DFT results

Calculations on R-Nb2O5 [C2/m] with r²SCAN yield a shortest bond length from Nb to its first coordination sphere of 1.774 angstrom and a first-shell Nb bond distance (max.) of 2.208 angstrom.
With r²SCAN, we obtain for Ba2LaNbO6 [C2/m] a shortest bond length from Nb to its first coordination sphere of 2.005 angstrom and a first-shell Nb bond distance (max.) of 2.005 angstrom.
Calculations on YNbSe4 [C2/c] with r²SCAN yield a shortest bond length from Nb to its first coordination sphere of 2.444 angstrom and a first-shell Nb bond distance (max.) of 2.721 angstrom.
With r²SCAN, we obtain for Nb6Cr [C2/m] a shortest bond length from Nb to its first coordination sphere of 2.691 angstrom and a first-shell Nb bond distance (max.) of 3.384 angstrom.